Calculated properties

We ran HSE06 ΔSCF on an O atom (bonded to 1 Si at 1.66 Å and 1 P at 1.66 Å with an angle of 148°; bonded to the added P; 0.1 Å into the Si from the Si/SiO2 interface at the channel's upper face) at a Si dangling bond (backed by two Si and one O) with P in place of the Si (charge 0; 0.5 Å into the Si from the Si/SiO2 interface at the channel's upper face) in a stack of HfO2/SiO2 (IL)/Si(001) (remark: atoms' shifts narrowly missed their lab check; one small model of the interface) and found that its O 1s core-level shift relative to the same atom in the defect-free structure is 0.11 eV.
We ran LAK ΔSCF on r²SCAN geometries on an O atom (neighbours In at 2.03 Å (which has 5 O), In at 2.04 Å (4 O), In at 2.15 Å (6 O); 2.81 Å from the defect) at an O vacancy holding one H (charge -1; as H on metal; the missing O was bonded to 3 In and 1 Ga; nearest metals Ga at 1.7 Å, In at 2.4 Å, In at 2.6 Å, In at 2.9 Å and In at 3.4 Å) in amorphous 3:1:1 indium-gallium-zinc oxide (remark: not checked against measurements; a learned potential made the glass; it may ionize in a larger cell; metals trap two of the electrons, and in HSE06 such forms are almost never as stable as charge +1; includes a lasting rearrangement of the glass; without the cell's charged background, about 0.2 eV higher per unit of positive charge) and found that its E_B(O 1s) − ⟨E_B(O 1s, defect-free film)⟩ is -1.16 eV.
When an O atom (bonded to 4 Hf at 2.11 to 2.60 Å; 5.7 Å into the amorphous HfO2 from the interface) in a stack of bilayer of a-HfO2 on top of a-Al2O3 is calculated with r²SCAN ΔSCF on HSE06 geometries (remark: atoms' shifts narrowly missed their lab check; one small model of the interface), the E_B − ⟨E_B⟩ for O 1s (average taken inside the amorphous HfO2) is 0.06 eV.
When an O atom (bonded to C and Hf; one of 2 alike) of intact adsorbed Hf(OMe)4 on dried amorphous SiO2, with strained, exposed Si and 1.4 free OH per nm² (coverage 0.69 per nm²) is calculated with r²SCAN ΔSCF on r²SCAN+rVV10 geometries (remark: not checked against measurements; one small patch, and a learned potential made the glass; the surface is metastable, as it has a lower form; at best metastable, as a reacted form is lower), the O 1s core-level shift with respect to O bound to C and Hf in gaseous hafnium tetramethoxide is 1.05 eV, the initial-state part of the O 1s shift (relative to O bonded to C and Hf in gaseous Hf(OMe)4) is 1.74 eV and the final-state (screening) part of the O 1s shift (relative to O bonded to C and Hf in gaseous Hf(OMe)4) is -0.69 eV.
We ran r²SCAN ΔSCF on a hydroxyl's O at interstitial H (charge +1) in a-InGaO (In:Ga = 1:1) (remark: a learned potential made the glass; without the cell's charged background, about 0.2 eV higher per unit of positive charge; some sites include a lasting rearrangement of the glass) and found that its site-averaged oxygen 1s core-electron binding energy shift (ΔCEBE) for the 4 sites bonded to 1 indium and 1 gallium atoms, relative to the oxygen mean in the defect-free film is 1.10 eV.
When an O atom (in C5H8O2; bonded to H and C; donating an H bond to O) of reacted acetylacetone (enol) (inserted into a surface Ge-Si bond) on Si0.5Ge0.5(100) surface with OH bound to the Si atom and H to the Ge atom of each dimer, on alternating sides of the row (surface coverage 0.82 nm⁻²) is calculated with PBEsol ΔSCF on r²SCAN+rVV10 geometries (remark: not checked against measurements; one random arrangement of the alloy; other products may be lower), the core-level O 1s binding-energy shift (relative to O bonded to H and C in gaseous Hacac) is -1.38 eV.
We ran HSE06 ΔSCF on an O atom (bonded to 2 Si at 1.61 to 1.66 Å with an angle of 133°; 5.2 Å from the defect's centre; 1.6 Å into the amorphous SiO2 from the interface) at a regular Si-Si bond with added F (charge -1; 0.4 Å into the Si from the interface) in a stack of SiO2 on (001) silicon (model 3) (remark: atoms' shifts narrowly missed their lab check; one small model of the interface; the passivant doesn't stay bonded at the defect; the named bond stays whole, and another breaks) and found that its O 1s core-level shift relative to the same atom in the defect-free structure is -0.66 eV.
We ran r²SCAN ΔSCF on a chlorine–vacancy defect pair (Cl_O–Vac_O) in cuprite Cu2O (charge +1, atom: O with 4 Cu at 1.83 to 1.85 Å, 3.6 Å from the defect) (remark: such values missed their lab check) and found that its O 1s XPS chemical shift relative to the defect-free host is 0.53 eV, its O 1s BE shift due to initial-state effects, relative to the perfect lattice is 0.52 eV and its final-state term of the O 1s CLS (referenced to the defect-free bulk) is 0.01 eV.
When an O atom (bonded to 2 Zr at 2.02 to 2.23 Å and 1 Hf at 2.11 Å; 3.0 Å from the defect's centre; 1.8 Å into the orthorhombic Hf0.5Zr0.5O2 from the interface) at an O vacancy (charge 0; 0.3 Å into the orthorhombic Hf0.5Zr0.5O2 from the interface) in a stack of orthorhombic Hf0.5Zr0.5O2(100) on amorphous SiO2 is calculated with HSE06 ΔSCF (remark: atoms' shifts narrowly missed their lab check; one small model of the interface; the alloy is an ordered stand-in), the core-level O 1s binding-energy shift (relative to the mean line inside the orthorhombic Hf0.5Zr0.5O2 without the defect) is -0.09 eV.
We ran LAK ΔSCF on r²SCAN geometries on an O atom (bonded to 3 Hf at 2.09 to 2.15 Å; 1.9 Å from the defect's centre; 4.3 Å into the amorphous HfO2 from the electrode's outer plane) at an O vacancy (3.8 Å into the amorphous HfO2 from the electrode's outer plane) in a stack of TaN(001)/a-HfO2/TaN(001) stack with 4.8 extra O atoms per nm² (remark: atoms' shifts narrowly missed their lab check; one small model of the interface; the stack has a lower, rebuilt form) and found that its O 1s core-level shift relative to the same atom in the defect-free structure is 0.52 eV.
When an O atom (neighbours Ga at 1.94 Å (which has 4 O), Zn at 2.00 Å (4 O), In at 2.17 Å (5 O), In at 2.25 Å (5 O); 1.8 Å from the defect) at an O vacancy (charge +2; the missing O was bonded to 2 In and 1 Ga; nearest metals Ga at 1.7 Å, In at 2.5 Å, In at 2.7 Å, Zn at 3.1 Å and In at 3.4 Å) in low-density a-InGaZnO4 (ρ = 4.75 g/cm³) is calculated with LAK ΔSCF on r²SCAN geometries (remark: not checked against measurements; a learned potential made the glass; without the cell's charged background, about 0.2 eV higher per unit of positive charge), the E_B(O 1s) − ⟨E_B(O 1s, defect-free film)⟩ is 0.70 eV.
When an O atom (bonded to 2 Si at 1.62 to 1.64 Å with an angle of 132°; 4.3 Å from the defect's centre; 5.4 Å into the amorphous SiO2 from the interface) at an O vacancy (charge +2; 4.0 Å into the amorphous SiO2 from the interface) in a stack of SiO2/4H-SiC(11-20) stack is calculated with r²SCAN ΔSCF on HSE06 geometries (remark: atoms' shifts narrowly missed their lab check; one small model of the interface; not converged with the cell's size), the oxygen 1s binding energy minus its average over the interior of the amorphous SiO2 lacking the defect is 1.01 eV.